Calculated properties

r2SCAN run on Ni2AgS4 [P2/m] finished: lattice constant a = 6.001 Å, lattice constant b = 6.958 Å, lattice constant c = 6.438 Å, density = 4.915 g/cm³, mean distance to the nearest neighbour = 2.270 Å, β of the conventional cell = 117.3 °